Calculated properties

| Crystal | Symmetry | Method | Film k at 193 nm | Film refractive index at 193 nm | Film thickness required to reach an optical density of 3 at 193 nm [nm] |
|---|---|---|---|---|---|
| cubic Ga₄BiAs₃ (gallium bismuth arsenide) | P-43m | r2SCAN+rVV10, with independent particles | 2.51 | 1.18 | 44 |